Formula, Space group, Case, Method, Remark, Seebeck coefficient at 900 K (doping 1e+18 per cm³) [μV/K], Seebeck coefficient at 900 K (doping 1e+19 per cm³) [μV/K], Seebeck coefficient at 900 K (doping 1e+20 per cm³) [μV/K], Seebeck coefficient at 900 K (doping 1e+21 per cm³) [μV/K]
RhPS4, P-1, holes, HSE06 + spin-orbit coupling, -, 776, 577, 379, 184
Cd₃ZnO₄, "Cmmm, No. 65", hole-type charge carriers, r2SCAN + spin-orbit coupling, "The undoped crystal's own electrons and holes change the coefficient by 10 μV/K or more up to 10¹⁹ per cm³ at 300 K, up to 10²⁰ at 600 K and up to 10²⁰ at 900 K, and the second set's often at heavier doping and lower temperature too. Those values, of which some even have their sign reversed, hang on the gap, and on giving electrons and holes the same relaxation time. r2SCAN usually makes a gap too narrow. HSE06 gives these bands a gap of 0.92 eV", -31, -10, 190, 220